Computed values

gaseous Pt(CO)2(NCMe), name: (acetonitrile)dicarbonylplatinum by ωB97M-V//ωB97X-D3(BJ) (remark: not checked against measurements) → IE_v 8.04 eV, adiabatic ionisation potential (AIP) 7.10 eV, adiabatic EA (anion relaxes to weakly associated fragments) 0.94 eV, negative-ion vertical detachment energy (ion made up of loosely held fragments) 1.39 eV
gaseous TaHCl3, name: trichlorohydridotantalum by r²SCAN-D4//ωB97X-D3(BJ) (remark: not checked against measurements) → IE_v 7.64 eV, adiabatic ionisation potential (AIP) 7.27 eV, E(neutral) − E(anion) with both at the neutral equilibrium geometry 1.34 eV, adiabatic electron affinity (AEA) 1.57 eV, VDE (anion) 1.99 eV